formula, case, method, remark, result
the reaction Al(CH3CH(CH2)CH3)2(EtCp)* → Al(CH3CH(CH2)CH3)2* + (EtCp)* on Al/Ir-terminated IrAl(110), -, rev-vdW-DF2, this method missed its lab check; no saddle was found on the path, "E_max(proposed path) − E(adsorbed reactant) 0.53 eV; highest energy on the proposed pathway, relative to the vapour-phase reactant -2.83 eV"
amorphous Al2O3 on amorphous InGaZn4O7, Zn atom (bonded to 1 H at 1.69 Å and 3 O at 1.92 to 1.98 Å; bonded to the added H; 1.4 Å into the amorphous InGaZn4O7 from the interface) at an O vacancy with added 2 H (charge +2; 1.4 Å into the amorphous Al2O3 from the interface) in a stack, r²SCAN ΔSCF on HSE06 geometries, atoms' shifts narrowly missed their lab check; one small model of the interface; includes a wider rearrangement of the stack, change in the same atom's Zn 2p binding energy on introducing the defect 0.49 eV